DFT results

Compound; Case; Method; Remark; Isotropic part of the ⁴⁷Ti hyperfine tensor [MHz]; ⁴⁷Ti anisotropic hyperfine coupling b (A∥ = a + 2b) [MHz]
anatase TiO₂; iron substituting for titanium (Fe_{Ti}), charge 0, spin 2, about D2d symmetry, nucleus: Ti with 6 O at 1.89 to 2.01 Å, 3.78 Å from the atom with the most spin, mean of 4 alike; HSE; hardly checked against measurements for such a metal; -0.42; -0.16